Within r2SCAN+rVV10, MoOCl4 adsorbed on bare cobalt(0001) (simulation cell cross-section 0.84 nm²) (remark: the adsorbed molecule has a nearly broken bond) is found to have a shortest distance from the molecule's Mo to the surface's Co of 2.47 Å, a shortest distance from the molecule's O to the surface's Co of 1.95 Å, a shortest distance from the molecule's Cl to the surface's Co of 2.33 Å, an elongation of the molecule's most stretched Mo-Cl bond on adsorption of 22 % and a net Bader charge of the adsorbed molecule of -1.73 e.